{"compound": "tetragonal BeCaBCN", "space_group": "No. 127", "method": "r²SCAN", "calculated electronic band gap [eV]": 1.4}
{"compound": "orthorhombic nitryl fluoride", "space_group": "No. 63", "method": "HSE06", "calculated electronic band gap [eV]": 6.5}
{"compound": "orthorhombic Pt3Fe2", "space_group": "No. 43", "method": "r²SCAN", "calculated electronic band gap [eV]": 0.0}
{"compound": "rhombohedral InCdSbTe", "space_group": "No. 160", "system": "no spin", "method": "r²SCAN", "calculated electronic band gap [eV]": 0.0}
{"compound": "Pt2WO4", "space_group": "C2/c", "method": "r²SCAN", "calculated electronic band gap [eV]": 0.0}
{"compound": "orthorhombic AgTlTe", "space_group": "No. 62", "method": "HSE06", "calculated electronic band gap [eV]": 1.1}
{"compound": "BeCl2", "space_group": "I-42d", "method": "HSE06", "calculated electronic band gap [eV]": 7.7}
{"compound": "stannite CdCu2SiTe4", "space_group": "No. 121", "method": "HSE06+D3", "calculated electronic band gap [eV]": 1.4}